Task: estimate the HSE06-D3(BJ)//r²SCAN+rVV10 with a CCSD(T) cluster correction result for the etch step (*O)3SiF + H(g) → (*O)2SiHF + *O• (H• breaking the Si-O back bond, from the Si side) on α-cristobalite SiO2(101) with 4.9 F per nm² (1.63 nm² cell) (remark: not checked against measurements).
Answer: energy change on adsorption of the intact reactant (negative if bound) -0.01 eV and relative energy of the product (separated reactants = 0) 2.01 eV